Simulation summary

Formula & Symmetry & Theory & Result \\
\hline
YCBr & C2/m, monoclinic & r2SCAN & superconducting gap variation across the Fermi surface (r2SCAN, SOC-corrected where applicable) 25 %; London magnetic penetration depth of the defect-free crystal (r2SCAN plus any SOC correction) 71 nm; clean-limit coherence length (r2SCAN, with any SOC correction) 87 nm; λ⟨ω²⟩ (r2SCAN, with any SOC correction) 1232 meV²; α²F-weighted log-average phonon energy from r2SCAN, including any correction for SOC 21.4 meV \\
tetragonal Nb$_4$N$_3$ & - & r2SCAN & superconducting gap variation across the Fermi surface (r2SCAN, SOC-corrected where applicable) 120 %; London penetration depth λ$_L$ in the clean limit 49 nm; clean-limit coherence length (r2SCAN, with any SOC correction) 41 nm; λ⟨ω²⟩ (r2SCAN, with any SOC correction) 783 meV²; α²F-weighted log-average phonon energy from r2SCAN, including any correction for SOC 20.7 meV \\